Calculated properties

- cubic ordered Mg0.25Cd0.75S in P-43m: Kwant, on bands from HSE06 with spin-orbit coupling peak forward tunnelling current -3.8 log₁₀ of A/cm², tunnelling resistance at zero bias 2 log₁₀ of Ω cm², tunnelling current at a reverse bias of 0.3 V -0.84 log₁₀ of A/cm²
- rhombohedral MoV3O6 in R3: r2SCAN+U+rVV10, with HSE06's ε∞ static permittivity 16